Y2GaAl [Fm-3m] by r²SCAN → nearest-neighbour Y–Al distance 3.11 angstrom, nearest-neighbour Y–Ga distance 3.11 angstrom
Ba3Pt2Sb3 [Cmcm] by r2SCAN+rVV10 → occupation n_5p per Sb atom 4.1, occupied Sb 5p band center relative to the Fermi level -2.45 eV
Bi(SH)S [Pnma] by r2SCAN+rVV10 → E_hull 0.0 meV per atom, cohesive energy of the solid 3.12 eV/atom, mass density 5.42 g/cm³, formation energy with SOC -0.283 eV/atom
RbCeZn2Cl8 [R-3] by r2SCAN+U shifted to the HSE06 gap → ordinary refractive index at 589 nm 1.65, refractive index at 589 nm for light polarized along c 1.66
Ta14NbRu [Cmmm] by r²SCAN → shear modulus G 65.7 GPa, Young's modulus E 178 GPa, Poisson's ratio (μ) 0.36, mass density 16 g/cm³, bulk modulus B 208 GPa, elastic anisotropy (universal index) 0.01
BaCa2Ge3O9 [P-1] by r²SCAN → mean Bader atomic volume of barium 24.4 Å³, mean Bader atomic volume of calcium 12.1 Å³, mean Bader atomic volume of germanium 8.0 Å³, mean Bader atomic volume of oxygen 15.8 Å³
Ca2Pt3CuGa4 [P-4m2] by r²SCAN → E_f -0.81 eV/atom
defect chalcopyrite CoGa2S4 by r2SCAN shifted to the HSE06 gap → ordinary refractive index at 589 nm 2.45, refractive index at 589 nm for light polarized along c 2.41
Sr2CrUO6 [P2_1/c] by r2SCAN+U → nearest-neighbour Cr–O distance 2.00 angstrom, nearest-neighbour U–O distance 2.14 angstrom, nearest-neighbour Sr–O distance 2.55 angstrom
CoNi [C2/m] by r²SCAN → 450 nm reflectance 66 %, 550 nm reflectance 61 %, 633 nm reflectance 64 %, 650 nm reflectance 65 %
La4Rh3Au [Pmm2] by r²SCAN → average Bader charge of La 1.33 e, average Bader charge of Rh -1.34 e, average Bader charge of Au -1.31 e
SrCeO2I [Cmcm] by r2SCAN+U → nearest-neighbour Ce–O distance 2.29 angstrom, nearest-neighbour Sr–O distance 2.45 angstrom, nearest-neighbour Sr–I distance 3.74 angstrom
AgGa2Al5 [I4/mmm] by r²SCAN → nearest-neighbour Ag–Al distance 2.84 angstrom, first-neighbor distance r(Al–Al) 2.84 angstrom, nearest-neighbour Ga–Al distance 2.84 angstrom
K2CeUN4 [P2/m] by r²SCAN → occupation n_6d per U atom 2.0, DOS-weighted average of E − E_VBM over occupied U 6d states -2.52 eV, occupation n_5f per U atom 2.6, DOS-weighted average of E − E_VBM over occupied U 5f states -1.30 eV, occupation n_2p per N atom 3.9, DOS-weighted average of E − E_VBM over occupied N 2p states -1.73 eV
Ca2PaPuN4 [P2/m] by r²SCAN → worst-axis resistivity scaling figure of merit ρ_0 × λ 266 ×10⁻¹⁶ Ω m², degree of spin polarization of the current 98 %
VRhPt6 [P4/mmm] by r²SCAN → mean Bader atomic volume of vanadium 8.9 Å³, mean Bader atomic volume of rhodium 13.7 Å³, mean Bader atomic volume of platinum 16.0 Å³
nickeline (NiAs) [P6_3/mmc] by r²SCAN → absorption cross section per unit volume of a small sphere in water from 400 to 700 nm 24 μm²/μm³, absorption cross section per unit volume of a small sphere in water from 700 to 1350 nm 4.1 μm²/μm³
HfNiPdSn [F-43m] by r²SCAN → E_f -0.55 eV/atom
FeAsS [Pmn2_1] by r²SCAN → nearest-neighbour Fe–S distance 2.25 angstrom, nearest-neighbour Fe–As distance 2.32 angstrom
Rb2YUS4 [P2/m] by r2SCAN+rVV10 → occupation n_4p per Rb atom 6.0, occupied Rb 4p band center relative to the Fermi level -12.56 eV, occupation n_4d per Y atom 1.7, occupation n_6d per U atom 2.0, occupation n_5f per U atom 3.1, occupied U 5f band center relative to the Fermi level -0.47 eV
parapierrotite (TlSb5S8), 121Sb Mössbauer spectroscopy by r2SCAN+rVV10 → average Mössbauer isomer shift (IS) referenced to InSb -5.19 mm/s
Heusler ScCu2In [Fm-3m] by r²SCAN → 450 nm reflectance 33 %, 550 nm reflectance 42 %, 633 nm reflectance 55 %, 650 nm reflectance 56 %
KGe2Cl5 [I4/mcm] by r2SCAN+rVV10 shifted to the HSE06 gap → ordinary refractive index at 589 nm 2.11, refractive index at 589 nm for light polarized along c 2.03
Tl5TaS4Cl2 [Amm2] by r2SCAN+rVV10 → conduction-band effective mass 0.89 m_e